Computed values

crystal & space group & case & method & remark & result \\
\hline
trigonal selenium & P3121 & neutral H interstitial defect, 27 atoms per supercell & r²SCAN+D3(BJ) & doubtful & net spin magnetic moment per cell 0.333 μ_B; largest atomic spin magnetic moment 0.094 μ_B \\
GeSi11 & P3m1 & P substituting for Si (site 3 of 11), 1 in 44 & MS2 & doubtful & net spin magnetic moment per cell 0.334 μ_B; largest atomic spin magnetic moment 0.016 μ_B \\
ordered PbS0.5Se0.5 & P4/nmm & neutral Pb-on-Se antisite, 32 atoms per supercell & SCAN & doubtful & net spin magnetic moment per cell 0.002 μ_B \\
Sc4Al3N7 & R-3m & Al-site Zn (site 2 of 2), 11.1% Zn-doped & GGA-PBEsol & doubtful & net spin magnetic moment per cell 0.129 μ_B; largest atomic spin magnetic moment 0.010 μ_B \\